Simulation summary

Q: What does vdW-DF-cx give for orthorhombic hafnium silicate (Pmma)?
A: The formation energy is -3.00 eV atom⁻¹.
Measurements on HfSiO4 (hafnon (zircon structure), I41/amd) find a formation enthalpy of -2050.6 kJ/mol (298 K, drop solution calorimetry).

Task: estimate the SCAN result for corundum-type Ti2O3 (R-3c) (remark: doubtful: it includes the strain energy of another functional's geometry).
Answer: formation energy -3.24 eV atom⁻¹
Experimentally, Ti2O3 (R-3c) has a formation enthalpy of -1520 kJ/mol, or -3.15 eV/atom (α, 298 K).

Task: estimate the GGA-PBE result for tetragonal KZn2Ga2 (P4/nmm).
Answer: formation energy -0.04 eV atom⁻¹

Task: estimate the GGA-PBEsol result for an isolated sheet of Hf3ZrSe8 (remark: doubtful: it includes the strain energy of another functional's geometry).
Answer: formation energy -1.31 eV atom⁻¹

Task: estimate the GGA-PBEsol result for IrCoNiSi6 (P3m1).
Answer: formation energy -0.52 eV atom⁻¹

Q: What does MACE-MPA-0 (machine-learned potential) give for tetragonal Fe2SSe (P4mm) (remark: doubtful: it includes the strain energy of another functional's geometry)?
A: The formation energy is -0.40 eV atom⁻¹.

Q: What does r²SCAN give for monoclinic Pb2TeSe (Cm)?
A: The formation energy is -0.54 eV atom⁻¹.

Task: estimate the DFT-LDA result for hexagonal Sc4InGa (P-6m2).
Answer: formation energy -0.48 eV atom⁻¹